First-principles data

MACE-MPA-0 (machine-learned potential) run on In2AlAs2Sb [P3m1, No. 156] (remark: without LO-TO splitting) finished: highest zone-center phonon = 317 cm-1
MACE-MPA-0 (machine-learned potential) run on GaAlAsSb [Pmm2, No. 25], constrained to the GaAlPSb lattice (remark: without LO-TO splitting) finished: highest zone-center phonon = 347 cm-1